Simulation summary

Within rev-vdW-DF2, adsorbed O2 on Rh(211) (remark: this method missed its lab check on binding energies; some starts fell apart, so it may be short-lived) is found to have a harmonic Gibbs free energy of adsorption at 10 Pa and 200 °C of -1.01 eV, a harmonic Gibbs free energy of adsorption at 10 Pa and 300 °C of -0.77 eV and a harmonic Gibbs free energy of adsorption at 10 Pa and 400 °C of -0.52 eV.

Within ωB97M-V//ωB97X-D3(BJ), the gas-phase reaction HfCl4 + Si(OH)2(OSiH3)2 → Hf(OSi(OH)(OSiH3)2)Cl3 + HCl (second reactant: a molecular model of a geminal silanol; surface modeled: silica) (remark: not checked against measurements; the new group bends back onto the metal, which a surface may not allow) is found to have an enthalpy of reaction at 298 K of -19.6 kJ/mol, a ΔG of reaction at 100 °C and 1 bar of -3.7 kJ/mol, a ΔG of reaction at 200 °C and 1 bar of 1.2 kJ/mol, a ΔG of reaction at 300 °C and 1 bar of 6.1 kJ/mol and a ΔG of reaction at 400 °C and 1 bar of 11.0 kJ/mol.

HfO2 with the antipolar Pbca structure (in-plane lattice fixed to the polar phase's (001) plane at +2% biaxial strain, most stable orientation of this phase) was studied in DFT-PBEsol (remark: not checked against measurements), where its ΔE vs. polar Pca21 film equals -23.6 meV per formula unit.

the loss of one H atom from adsorbed CH3N to the Ni/Si-terminated NiSi(111) surface, leaving CH2N* and H* was studied in harmonic transition-state theory on RPBE//rev-vdW-DF2, where its decadic logarithm of the forward rate coefficient in s⁻¹ at 200 °C equals 1.9, its decadic logarithm of the forward rate coefficient in s⁻¹ at 300 °C equals 3.7, its decadic logarithm of the forward rate coefficient in s⁻¹ at 400 °C equals 5.0 and its log10(k_rev/s⁻¹) at 300 °C, per site at unit coverages equals 2.4.

A C atom (bonded to 2 H and 2 C; one of 2 alike) of intact adsorbed BuSH on bare C54-TiSi2(001) (coverage 0.64 per nm²) was studied in r²SCAN ΔSCF on r²SCAN+rVV10 geometries (remark: not checked against measurements; the thin slab distorts; the surface is metastable, as it has a lower form), where its initial-state part of the C 1s shift (relative to C bonded to 2 H and 2 C in gaseous BuSH, 1.52 and 1.53 Å from its heavy neighbours, after adding the adsorbate-free surface's work function) equals 0.81 eV.

Within rev-vdW-DF2//r²SCAN+rVV10, the reaction Hf* + 4 F* + 2 CO(g) → Hf vacancy + HfF4(CO)2(g) at a top Hf atom (originally bonded to 6 F) on amorphous HfF4 (a-HfF4) (A = 1.39 nm² per surface cell) (remark: not checked against measurements; one site of one small amorphous model) is found to have an overall reaction energy per atom removed of 1.73 eV.

Within r²SCAN+rVV10, a free-standing (001) film of 2 cation layers cut from monoclinic (P21/c) Hf0.5Zr0.5O2 (Hf and Zr in alternate planes, bare) (remark: not checked against measurements; it may have no barrier to the lower form; only metastable) is found to have a layer-resolved ECoN, cation layer 1 from the higher-E_vac surface of 5.0 and a layer-resolved ECoN, cation layer 2 from the higher-E_vac surface of 4.7.

Boron on a lattice site (BC) in cubic diamond (C) (charge state q = 0, spin S = 1/2) was studied in DFT-r2SCAN (remark: rough, as its electronic state depends on the k-points), where its B off-site displacement Δr equals 0.02 Å.

A surface Cl atom (bonded to Si, and to Al of the adsorbate; 0.1 Å below the adsorbate-free surface's top heavy atom) beside intact adsorbed AlCl3 on chlorine-passivated Si(100)-2×1 surface with a single Cl on every dimer atom (θ = 0.85 nm⁻²) was studied in r²SCAN+rVV10, where its Cl-Si bond distance equals 2.13 Å and its distance from surface Cl to the bonded Al atom of the adsorbate equals 2.56 Å.

an isolated pair of neutral Ne and Sc atoms (lowest electronic state found, head-on collision, by centre-of-mass energy) was studied in scalar-relativistic ωB97M-V (remark: not checked against measurements), where its closest-approach distance at 1 eV equals 1.936 Å, its closest-approach distance at 3 eV equals 1.650 Å, its closest-approach distance at 10 eV equals 1.376 Å, its closest-approach distance at 30 eV equals 1.119 Å, its closest-approach distance at 100 eV equals 0.813 Å and its closest-approach distance at 300 eV equals 0.591 Å.

Slip by [0001] on (10-10) in SiC [P63mc] (between atomic planes 1.78 Å apart) was studied in DFT-r2SCAN (remark: not checked against measurements), where its γ_usf with in-plane atomic positions held fixed and relaxation along the plane normal equals 4646 mJ/m², its normalized displacement at the GSFE curve maximum, with atoms relaxed only normal to the fault plane equals 0.28 and its ideal shear strength (atoms relaxed only normal to the slip plane) equals 48.54 GPa.

a layer of adsorbed C5H7O2 on a Mo(321) slab (1.11 nm² cell, acac: acetylacetonate) was studied in r²SCAN+rVV10//rev-vdW-DF2 (remark: not checked against measurements; a forced packing, past saturation), where its E_f/adsorbate (mean) at 4.5 per nm², gas references CH4, H2O and H2 equals 3.81 eV.

Within transition-state theory on HSE06-D3(BJ)//r²SCAN+rVV10, the reaction O-H* + PCl3 → O-PCl2* + HCl on amorphous Al2O3 with 7.2 OH per nm² (1.11 nm² cell, gas at 10 Pa) (remark: r2SCAN+rVV10 missed its lab check on sticking probabilities; a lower path may exist; includes a surface proton's move; one patch of a glass that a learned potential made; other bonds change too; the slab has a lower form) is found to have a base-10 logarithm of the per-site net rate in s⁻¹ at 150 °C, assuming no competing reactions of -1.6, a base-10 logarithm of the per-site net rate in s⁻¹ at 250 °C, assuming no competing reactions of -1.5, a base-10 logarithm of the per-site net rate in s⁻¹ at 350 °C, assuming no competing reactions of -1.4 and a base-10 logarithm of the per-site net rate in s⁻¹ at 450 °C, assuming no competing reactions of -1.3.

Within ωB97M-V//PBE0-D3(BJ), gaseous VCl3(OSiMe3) is found to have a spin multiplicity of the lowest-energy spin state of 2.

A Mo atom (in MoO2; bonded to 2 O, and to 2 O of the surface) of the adsorbed product of the step O-H* + O-MoO2Cl* → (O)2MoO2* + HCl (earlier: MoO2Cl2 binds at O-H and loses Cl as HCl) on amorphous InGaZnO4 with 6.9 OH per nm² (coverage 0.86 per nm²) was studied in r²SCAN on r²SCAN+rVV10 geometries (remark: one small patch, and a learned potential made the glass; the surface is metastable, as it has a lower form; the product may have lower forms; less sure, as electrons probably drifted into a level that the hole pulls down), where its net Bader charge of the core-ionized molybdenum atom, core-hole charge included equals 2.38 e and its increase in the adsorbate's Bader electron population with the core hole (an overestimate of the charge transfer) equals 0.67.

A surface Ti atom (bonded to 4 O, and to N of the adsorbate; 1.5 Å below the adsorbate-free surface's top heavy atom) beside the adsorbed product of the step OH* + aniline → NHPh* + H2O on hydroxylated anatase TiO2(001) at a terminal OH coverage of 4.7 nm⁻² (θ = 0.78 nm⁻²) was studied in r²SCAN ΔSCF on r²SCAN+rVV10 geometries (remark: the real surface's full reconstruction is left out; the product may have lower forms; less sure for a transition metal in a compound), where its Ti 2p3/2 core-level shift with respect to the substrate line equals -1.13 eV, its initial-state contribution to the Ti 2p3/2 core-level shift relative to the substrate peak equals -0.99 eV and its final-state contribution to the Ti 2p3/2 core-level shift relative to the substrate peak equals -0.14 eV.